r²SCAN+U predicts that rhombohedral CoZnF6 (R-3, #148) (element: Co) has a field gradient Vzz at Co of 13.99 10²¹ V/m², an asymmetry η of the gradient at Co of 0.00, a quadrupole coupling of ⁵⁹Co of 142.05 MHz and a frequency of ⁵⁹Co's highest NQR line of 30.44 MHz.